First-principles data

| crystal | symmetry | functional | result | experimental value |
|---|---|---|---|---|
| TiCuB | P-3m1, #164 | MACE-MPA-0 (machine-learned potential) | elastic stiffness c44 57.43 GPa; Hill-averaged Poisson ratio 0.294; polycrystalline longitudinal elastic wave velocity vl 6.295 km s⁻¹; transverse sound velocity vt of the polycrystalline aggregate 3.398 km s⁻¹; Debye temperature from elastic constants 500.0 K | - |
| Cu3AlS4 | I-42m | MACE-MPA-0 (machine-learned potential) | elastic stiffness c44 37.39 GPa; Hill-averaged Poisson ratio 0.352; polycrystalline longitudinal elastic wave velocity vl 5.293 km s⁻¹; transverse sound velocity vt of the polycrystalline aggregate 2.529 km s⁻¹; Debye temperature from elastic constants 320.7 K | - |
| arsenic triselenide | P-3m1, #164 | MACE-MPA-0+D3(BJ) (machine-learned potential) | elastic stiffness c44 21.14 GPa; Hill-averaged Poisson ratio 0.300 | As2Se3 (amorphous, glass): Poisson's ratio = 0.288 |
| Ir3Ge | Pm-3m, #221 | r2SCAN | elastic stiffness c44 157.6 GPa; Hill-averaged Poisson ratio 0.320; polycrystalline longitudinal elastic wave velocity vl 4.956 km s⁻¹; transverse sound velocity vt of the polycrystalline aggregate 2.549 km s⁻¹; Debye temperature from elastic constants 350.2 K | - |
| MgHgBeS3 | P3m1, #156 | PET-OMAD-S+D3(BJ) (machine-learned potential) | elastic stiffness c44 17.74 GPa; Hill-averaged Poisson ratio 0.365; polycrystalline longitudinal elastic wave velocity vl 4.541 km s⁻¹; transverse sound velocity vt of the polycrystalline aggregate 2.096 km s⁻¹; Debye temperature from elastic constants 259.8 K | - |
| MgHg3S4 | P-43m | PBEsol | elastic stiffness c44 24.12 GPa; Hill-averaged Poisson ratio 0.376; polycrystalline longitudinal elastic wave velocity vl 3.571 km s⁻¹; transverse sound velocity vt of the polycrystalline aggregate 1.591 km s⁻¹; Debye temperature from elastic constants 183.4 K | - |
| HfTi4C4P | I4/mmm, #139 | MACE-MPA-0 (machine-learned potential) | elastic stiffness c44 103.7 GPa; Hill-averaged Poisson ratio 0.205; polycrystalline longitudinal elastic wave velocity vl 7.779 km s⁻¹; transverse sound velocity vt of the polycrystalline aggregate 4.736 km s⁻¹; Debye temperature from elastic constants 682.9 K | - |
| Y2Pt4ZnAl3 | P-4m2, #115 | SevenNet-0 (machine-learned potential) | elastic stiffness c44 22.06 GPa; Hill-averaged Poisson ratio 0.440 | - |